First-principles data

[rev-vdW-DF2] CH2NC(CH3)NC* → CHNC(CH3)NC* + H* on Ru(0001): C-H bond length in the transition state (breaking bond) = 1.59 Å, magnitude of the TS imaginary frequency with the slab atoms held fixed = 808 cm-1, Bader charge on the adsorbate in the transition state (net) = -0.90 e, ΔZPE‡ (forward) = -0.15 eV